{"formula": "SnZn3S4", "sg": "Pm", "xc": "LDA", "remark": "doubtful: it relaxed to a cell whose proportions differ from the given one's by over 8%", "E_form [eV atom⁻¹]": -0.60}